B2GP-PLYP-D3(BJ)//ωB97X-D3(BJ) run on gas-phase dissociative ionization e⁻ + nPrCOOH → nPr + HOCO⁺ + 2 e⁻, parent molecule: butyric acid (remark: this method's mean absolute error is over its lab check's limit) finished: thermochemical threshold energy at 0 K = 11.90 eV
r2SCAN-D4//ωB97X-D3(BJ) run on gas-phase ion-pair formation e⁻ + InH2(OMe) → InH2⁺ + OCH3⁻ + e⁻ (remark: not checked against measurements) finished: thermochemical threshold energy at 0 K = 8.52 eV